DFT results

HSE06+D3 predicts that C₇H₅As [Pc, monoclinic] has a lattice parameter b of 5.731 angstrom, a unit-cell parameter c of 14.44 angstrom, a crystal density of 1.625 g cm⁻³, a mean nearest-neighbor separation of 1.172 angstrom and a lattice parameter β (conventional cell) of 96.84 degrees.